Computed values

crystal	symmetry	system	functional	remark	result
half-Heusler NiScSb	-	-	phonons at Γ and the response to a field (r2SCAN)	-	zero-frequency dielectric constant ε(0) given to AMSET 20.7; effective phonon energy for polar optical scattering 31 meV
Mn3Ni9Ga4 intermetallic	P4/mmm	-	r²SCAN	-	net spin moment 0.95 μ_B/atom
Cu3Ag3P2S8	P1	-	r2SCAN+rVV10	-	net spin moment 0.00 μ_B/atom
MgGaON	Pca21	-	HSE	-	E_f -1.56 eV atom⁻¹
MgCu2SiTe3S	Cm	-	r²SCAN	-	shear modulus of elasticity 25 GPa; elastic modulus (E) 65 GPa
Sn2(PO4)2(SO4)	Cc	-	r2SCANh	-	net spin moment 0.00 μ_B/atom
BaLa2Te3	P-3m1	-	r²SCAN	-	calculated E_g 0.00 eV
Ga2Mg2Se4S	P-3m1	-	r2SCAN+rVV10	-	lattice thermal conductivity along the most conductive direction at 300 K (dispersion-corrected r2SCAN) 6.4 W/mK
yttrium gold germanide Y4Au3Ge	Amm2	-	r²SCAN	-	net spin moment 0.00 μ_B/atom
Al8SbAs7	F-43m	-	r²SCAN	-	lattice thermal conductivity along the a axis at 300 K from the Boltzmann transport equation with r2SCAN 57.19 W/mK; κ_ph(300 K) parallel to b from the Peierls–Boltzmann equation at the r²SCAN level 57.19 W/mK; lattice thermal conductivity along the c axis at 300 K (BTE, r2SCAN) 57.19 W/mK; MFP below which phonons contribute 50% of κ_lat at 300 K (r²SCAN, BTE) 424.3 nm; direction-averaged phonon thermal conductivity of the isotopically pure crystal at 300 K from the Boltzmann transport equation with r2SCAN 57.84 W/mK; proportion of heat-carrying phonon scattering due to four-phonon interactions in an r2SCAN BTE calculation at 300 K 13.0 %
niobium gallium carbide Nb3GaC	Cmcm	-	isotropic Eliashberg theory in r2SCAN	-	r2SCAN-based critical temperature within the isotropic Migdal–Eliashberg formalism 1.7 K
lead holmium oxide PbHo2O2	Cmcm	temperature: 300	HSE	-	4ph share of the total scattering rate of heat-carrying phonons at 300 K (HSE06 phonon BTE) 12.1 %; κ-weighted median phonon MFP (HSE06, BTE, 300 K) 9.7 nm
Sc7Ge2Te2	Imm2	-	r2SCAN+rVV10	-	largest atomic magnetic moment 0.40 Bohr magnetons; magnetisation μ_0M 0.00 T; abs((N_↑ − N_↓)/(N_↑ + N_↓)) at E_F 0.00 %; energy by which FM order is favored over the best competing order -8 meV per magnetic atom
HfSiS(001) slab	P4/nmm	-	r²SCAN	-	surface energy 0.37 J/m^2
BaAlGe	P-6m2	-	r²SCAN	-	volume 28.4 Å^3/atom
yttrium zirconium antimonide Y3Zr2Sb3	P63/mcm	-	r2SCAN+rVV10, with independent particles	-	film extinction coefficient at 193 nm 2.49; refractive index n of the film at 193 nm 1.78
lithium praseodymium silver phosphide LiPrAg2P2	P-3m1	-	r2SCAN+rVV10	-	volume 18.3 Å^3/atom
Ag2B2TeS3	C2	-	r²SCAN	-	mass per unit volume 5.39 g/cm³; energy above the convex hull of competing phases 145 meV per atom; cohesive energy of the solid 3.84 eV atom⁻¹
T′-Ni3La4O8	-	-	r2SCAN+U	-	E_f -2.72 eV atom⁻¹
stannite GaZn2CuS4	-	-	r2SCAN+rVV10	-	calculated smallest valence-to-conduction band separation at the same k-point 1.76 eV
yttrium copper oxide YCu2O4	C2/c	-	r2SCAN+U with the gap of HSE06, with independent particles	-	film extinction coefficient at 193 nm 0.55; refractive index n of the film at 193 nm 1.52
YSiH	Cmcm	-	r²SCAN	without scattering by electrons; metallic, and in good metals electrons carry most of the heat; the lattice part leaves out scattering by electrons, so may be too high	lattice thermal conductivity along the a axis at 300 K from the Boltzmann transport equation with r2SCAN 16.38 W/mK; κ_ph(300 K) parallel to b from the Peierls–Boltzmann equation at the r²SCAN level 10.85 W/mK; lattice thermal conductivity along the c axis at 300 K (BTE, r2SCAN) 21.48 W/mK; direction-averaged phonon thermal conductivity of the isotopically pure crystal at 300 K from the Boltzmann transport equation with r2SCAN 16.35 W/mK; LTC in the direction of easiest heat flow at 300 K from the phonon Boltzmann equation at the r2SCAN level 21.48 W/mK
SnCdCu2Te3S	Cm	temperature: 300, mass of: S, mass: 127.6	Boltzmann equation in r2SCAN+rVV10, with S's mass set to 127.6	-	Tr(κ_ph)/3 at T = 300 K from the phonon Boltzmann equation at the r2SCAN level, with one atomic species assigned a different mass 3.98 W/mK; largest eigenvalue of κ_lat (r2SCAN, phonon BTE, T = 300 K, one element's mass altered) 4.43 W/mK; r2SCAN BTE phonon thermal conductivity κ_ph in the direction of poorest heat conduction at 300 K, with one element assigned a different mass 3.34 W/mK; ratio of κ_ph along the most conductive direction to that along the least conductive at 300 K with one element assigned a different mass (Boltzmann transport, r²SCAN meta-GGA) 1.33; mean phonon thermal conductivity of the isotopically pure crystal at 300 K from the Boltzmann transport equation in r2SCAN, with the mass of one element altered 4.02 W/mK; average phonon linewidth-to-frequency ratio at 300 K from the r2SCAN Boltzmann transport equation with the mass of one element modified 2.34 %
magnesium cadmium sulfide MgCd3S4	Pmn21	-	r2SCAN+rVV10 with the gap of HSE06, with independent particles	-	maximum refractive index over all polarization directions at a wavelength of 1550 nm 2.22
mercury tin arsenide HgSnAs2	I-42d	-	r2SCAN+rVV10	-	MFP below which phonons contribute 50% of κ_lat at 300 K (r²SCAN, BTE) 8.8 nm; proportion of heat-carrying phonon scattering due to four-phonon interactions in an r2SCAN BTE calculation at 300 K 39.7 %
copper mercury indium telluride CuHgInTe3	Cm	-	r²SCAN	-	MFP below which phonons contribute 50% of κ_lat at 300 K (r²SCAN, BTE) 80.0 nm; proportion of heat-carrying phonon scattering due to four-phonon interactions in an r2SCAN BTE calculation at 300 K 24.8 %
perovskite TiCaO3(001) slab	Pnma	-	r²SCAN	-	ionization potential 6.41 eV
Cd2TeSe	R3m	-	r2SCAN+D3	-	Debye-averaged speed of sound 1.76 km s⁻¹; max. P-wave velocity V_P over all directions 3.63 km s⁻¹; speed of the slowest acoustic mode in its slowest direction 1.18 km s⁻¹; polycrystalline acoustic impedance 19.4 MRayl; Cahill–Watson–Pohl κ_L,min at T = 300 K 0.36 W/mK
Zr4AgIn3 intermetallic	I4/mmm	-	r²SCAN	-	E_f -0.33 eV atom⁻¹
Ba3Al5 intermetallic	P63/mmc	-	r2SCAN, from the optical spectrum	-	Drude plasma energy ħω_p 2.51 eV
CuHg2AlTe4	I-4	temperature: 300, bands: hse06, carriers: holes, doping: 19	perturbation theory (r2SCAN)	-	electronic relative permittivity ε_el provided to AMSET 11.4
Mg3ZnTe4	P-43m	temperature: 300, grain: 1000	Boltzmann equation in r2SCAN+rVV10	-	average κ_L at 300 K (BTE, r2SCAN) 11.03 W/mK; lattice thermal conductivity along the least conductive direction at 300 K (BTE, r2SCAN) 11.03 W/mK; κ_L anisotropy (max/min) at 300 K from the r²SCAN phonon BTE 1.00; mean relative phonon linewidth at 300 K (BTE, r2SCAN) 0.96 %; coherence fraction κ_C/(κ_P + κ_C) at 300 K from r2SCAN BTE calculations 1.48 %; average lattice thermal conductivity at 300 K for a grain size of 1000 nm (BTE, r2SCAN) 8.51 W/mK